{"formula": "nitrogen dangling bond with two Ga neighbours and one Al neighbour plus an added F atom, near the interface of Si3N4 grown on the polar faces of Al0.25Ga0.75N", "case": "1.0 Å into the Al0.25Ga0.75N from interface 2, the N face, (000-1), of Al0.25Ga0.75N against Si3N4", "xc": "HSE06", "remark": "one site in one model; the defect moves or rebonds away from this site; the site was built around H, so may be tight; a lower structure may be missing; the passivant doesn't stay bonded at the defect; a nearby site is lower; a lower state of another sort isn't counted; its depth differs with its charge; not checked against measurements", "E_B for F relative to F_i 6.0 Å into Al0.25Ga0.75N (E_F at Al0.25Ga0.75N VBM, E_B > 0 bound) [eV]": 2.07}